First-principles data

compound; symmetry; case; method; remark; result
MgTi2Rh3; P4/mmm; neutral B interstitial, 24-atom cell; optB86b-vdW; -; DOS within ~0.4 eV of EF 0.640 states/eV per atom
tetragonal CaMg4Sn3; P4/mmm; cadmium dopant on a magnesium site, 12.5% Cd doping; AM05; -; DOS within ~0.4 eV of EF 0.283 states/eV per atom
orthorhombic IrCoNiAl3; Amm2; neutral aluminum vacancy (next to 6 Al, 2 Co, 2 Ir and 4 Ni), supercell of 24 atoms; HSE; -; "DOS within ~0.4 eV of EF 0.211 states/eV per atom; DOS spin polarization near EF 22.98 %; M_tot per cell 4.313 μB; maximum spin magnetic moment on a single atom 1.441 μB"
Mg4CuPt23Ga4; I4/mmm; -; GGA-PBEsol; -; DOS within ~0.4 eV of EF 0.648 states/eV per atom
orthorhombic Co5B2Si; Fmmm; iridium dopant on a cobalt site (3-fold site), substitution level 1/20; GGA-PBEsol; -; "DOS within ~0.4 eV of EF 0.962 states/eV per atom; DOS spin polarization near EF -24.49 %; M_tot per cell 7.345 μB; maximum spin magnetic moment on a single atom 0.630 μB"
monoclinic HfZrTa2Se8; Cm; -; r²SCAN+SOC; -; DOS within ~0.4 eV of EF 0.393 states/eV per atom
Hf3Ge2; P4/mbm; W substituting for Hf (6-fold site), 1 in 18; GGA-PBEsol; -; DOS within ~0.4 eV of EF 0.596 states/eV per atom
Y5Ge2O12; C2/m; -; r²SCAN; -; DOS within ~0.4 eV of EF 0.638 states/eV per atom
Mn4GeS8; R-3m; neutral Ge interstitial, 26-atom cell; r²SCAN-L; -; "DOS within ~0.4 eV of EF 0.430 states/eV per atom; DOS spin polarization near EF 53.30 %; M_tot per cell 29.95 μB; maximum spin magnetic moment on a single atom 4.067 μB"
rhombohedral CaLa2Ir; R3m; gadolinium dopant on a lanthanum site (site 1 of 2), substitution level 1/14; r²SCAN; -; "DOS within ~0.4 eV of EF 0.866 states/eV per atom; DOS spin polarization near EF 8.90 %; M_tot per cell 9.187 μB; maximum spin magnetic moment on a single atom 7.189 μB"
tetragonal CoPtNi2Al4; I4/mmm; -; HISS; -; "DOS within ~0.4 eV of EF 0.167 states/eV per atom; DOS spin polarization near EF 23.88 %; maximum spin magnetic moment on a single atom 1.654 μB"
tetragonal MoFeIr6; P4/mmm; tungsten dopant on a molybdenum site, substitution level 1/4; LDA; not the ground state; "DOS within ~0.4 eV of EF 0.921 states/eV per atom; DOS spin polarization near EF -2.71 %; M_tot per cell 12.26 μB; maximum spin magnetic moment on a single atom 2.556 μB"
tetragonal YGaAl2; P4/mmm; indium dopant on an aluminum site, substitution level 1/16; HISS+SOC; -; DOS within ~0.4 eV of EF 0.288 states/eV per atom
Pd3InAs; P1; Hg substituting for In (site 1 of 2), 1 in 6; rev-vdW-DF2; -; DOS within ~0.4 eV of EF 0.398 states/eV per atom
tetragonal Tl2CuNiF6; P4/mmm; neutral fluorine vacancy (next to 1 Cu and 1 Ni), supercell of 30 atoms; vdW-DF2; not the ground state; "DOS within ~0.4 eV of EF 0.213 states/eV per atom; DOS spin polarization near EF 14.42 %; M_tot per cell 4.941 μB; maximum spin magnetic moment on a single atom 1.655 μB"
β-W-type Nb3In; -; rhenium dopant on an indium site, substitution level 1/8; LDA; -; DOS within ~0.4 eV of EF 1.172 states/eV per atom
rhombohedral Ca4In3; R-3; neutral calcium vacancy (next to 2 Ca and 6 In), supercell of 28 atoms; HSE; -; DOS within ~0.4 eV of EF 0.426 states/eV per atom
hexagonal VNiGa; P63/mmc; neutral vanadium antisite on the gallium site, supercell of 36 atoms; GGA-PBEsol; -; "DOS within ~0.4 eV of EF 1.002 states/eV per atom; DOS spin polarization near EF 0.71 %; M_tot per cell 0.259 μB; maximum spin magnetic moment on a single atom 0.437 μB"
orthorhombic UWB4; Cmmm; zirconium dopant on a uranium site, substitution level 1/4; HSE12; -; "DOS within ~0.4 eV of EF 0.226 states/eV per atom; DOS spin polarization near EF -6.32 %; maximum spin magnetic moment on a single atom 1.633 μB"
cubic V6SnGe; Pm-3; gallium dopant on a tin site, substitution level 1/4; LDA; -; DOS within ~0.4 eV of EF 1.362 states/eV per atom
hexagonal Zr6CoGa2; P-62m; tantalum dopant on a zirconium site (14-fold site), 16.7% Ta doping; r²SCAN; -; DOS within ~0.4 eV of EF 0.951 states/eV per atom
Sc5O2; C2/c; C substituting for O, 12.5% C; LDA; -; DOS within ~0.4 eV of EF 1.109 states/eV per atom
CaSn2; R-3m; Cd substituting for Sn (6-fold site), 1 in 16; rev-vdW-DF2; -; DOS within ~0.4 eV of EF 0.214 states/eV per atom
trigonal Pt2Ni3Sn4; P3m1; neutral nickel vacancy (next to 2 Pt and 6 Sn), supercell of 36 atoms; r²SCAN; -; DOS within ~0.4 eV of EF 0.430 states/eV per atom
orthorhombic BaGa2Si2; Cmcm; neutral silicon vacancy, supercell of 30 atoms; r²SCAN; -; DOS within ~0.4 eV of EF 0.250 states/eV per atom
orthorhombic AgCuIn4; Fmmm; cobalt dopant on a copper site, substitution level 1/4; LDA; -; DOS within ~0.4 eV of EF 0.436 states/eV per atom
hexagonal VSe2; P-6m2; bismuth dopant on a selenium site (site 1 of 4), substitution level 1/24; LDA; -; "DOS within ~0.4 eV of EF 0.678 states/eV per atom; DOS spin polarization near EF -20.93 %; M_tot per cell 9.023 μB; maximum spin magnetic moment on a single atom 0.817 μB"
MgAg2Ga5; Pbam; -; r²SCAN; -; DOS within ~0.4 eV of EF 0.310 states/eV per atom
tetragonal CoNi2Al3; P4/mmm; -; r²SCAN; -; "DOS within ~0.4 eV of EF 0.422 states/eV per atom; DOS spin polarization near EF 9.62 %; maximum spin magnetic moment on a single atom 0.674 μB"
orthorhombic La2PtCu3; Fmmm; gold dopant on a platinum site, substitution level 1/6; HISS; -; DOS within ~0.4 eV of EF 0.505 states/eV per atom
orthorhombic Ga4NP2Sb; Pmm2; -; HSE; -; DOS within ~0.4 eV of EF 0.068 states/eV per atom
AgCu2; Fd-3m; In substituting for Ag, 1 in 8; HISS; -; DOS within ~0.4 eV of EF 0.248 states/eV per atom